Computed values

crystal; symmetry; method; remark; result
Ag2Zn; I4/mmm; DFT-r2SCAN; metallic, and in good metals electrons carry most of the heat; "Pugh's ductility index (B/G) 3.96; longitudinal wave speed c_L 3.82 km s⁻¹; transverse speed of sound 1.66 km s⁻¹; Debye velocity 1.87 km s⁻¹; Debye temp. 221 K; κ_L,min 0.62 W/m·K"
C9H14N2O2S; P-1; r2SCAN+rVV10; -; "distance to the convex hull 143 meV atom⁻¹; energy of cohesion 4.56 eV per atom; density 1.44 g/cm^3"
Pt5Rh2Fe5; C2/m; DFT-r2SCAN; -; "minimum iron–rhodium bond distance d_min 2.58 Å; minimum iron–platinum bond distance d_min 2.60 Å"
Cr2GaC; R3m; DFT-r2SCAN; -; "3d-projected local density of states at the Fermi level per eV per chromium atom 0.76; 4s-projected local density of states at the Fermi level per eV per gallium atom 0.027; 4p-projected local density of states at the Fermi level per eV per gallium atom 0.099; 2p-projected local density of states at the Fermi level per eV per carbon atom 0.10"